First-principles data

Q: What does HLE17 give for HfAg$_2$SO$_6$ [Fm$\bar{3}$m, #225] (external pressure of 5 GPa)?
A: The CBM effective mass is 0.53 mₑ.

Q: What does DFT (PBEsol) give for GeO2 [C2/m] (+0.5% uniaxial strain along [001])?
A: The CBM effective mass is 0.54 mₑ.

Task: estimate the MS2 result for Cd$_6$S$_2$SeTe$_3$ [Cm, #8] (biaxially strained by +1% in the (001) plane).
Answer: CBM effective mass 0.09 mₑ

Q: What does rVV10 give for CBr$_4$N$_2$S$_3$ [Pna2$_1$, #33] (external pressure of 2 GPa)?
A: The CBM effective mass is 3.53 mₑ.

Task: estimate the DFT (LDA) result for CdH12TeO9 [R3].
Answer: CBM effective mass 1.50 mₑ

Task: estimate the DFT (PBEsol) result for BiAs$_3$Se$_6$ [P2$_1$/m, #11] ((001) biaxial strain, ε$_∥$ = +1.5%, ε$_⊥$ = 0).
Answer: CBM effective mass 0.15 mₑ

Task: estimate the DFT (PBEsol) result for K2Sn4SeS7 [P1] (+2% biaxial strain in the (010) plane).
Answer: CBM effective mass 0.79 mₑ

Task: estimate the r²SCAN+D3(BJ)-ATM result for C$_6$H$_3$F$_3$ [C2/c, #15] (external pressure of 1 GPa).
Answer: CBM effective mass 2.69 mₑ

Q: What does DFT (r2SCAN) give for Mg$_2$SbN$_3$ [C2/c, #15]?
A: The CBM effective mass is 0.23 mₑ.

Q: What does WC give for CsBrF2 [R-3m] (on the lattice of CsClF2)?
A: The CBM effective mass is 1.35 mₑ.

Task: estimate the DFT (r2SCAN) result for Ga$_2$YAg$_3$Se$_6$ [I$\bar{4}$, #82].
Answer: CBM effective mass 0.19 mₑ

Q: What does r²SCAN+D3(BJ) give for C$_6$H$_6$N$_2$O$_2$Te [P$\bar{1}$, #2]?
A: The CBM effective mass is 2.13 mₑ.